Simulation summary

Calculations on MgTiMo(PO4)3 (R3c) with r2SCAN+U+rVV10 (remark: the magnetic order is undecided) yield a net magnetization of 0.2 μ_B/atom.
Calculations on MgAl2GeAs4 (I-42m) with r2SCAN+rVV10 yield a net magnetization of 0.0 μ_B/atom.
Calculations on Sr5CaSi2O10 (C2/c) with HSE yield a net magnetization of 0.0 μ_B/atom.
Calculations on Ta2CN2H2 (R-3m) with r2SCAN+D4 yield a net magnetization of 0.0 μ_B/atom.
Calculations on Na3Sb2Te2O12F (Cm) with r²SCAN yield a net magnetization of 0.0 μ_B/atom.
Calculations on Mn4ScN5 (C2/m) with r²SCAN yield a net magnetization of 0.0 μ_B/atom.
With HSEsol, we obtain for wurtzite-derived Zn2SbN3 (Cmc2_1) a net magnetization of 0.0 μ_B/atom.
With r²SCAN, we obtain for BeHf5N3 (P3m1) a net magnetization of 0.0 μ_B/atom.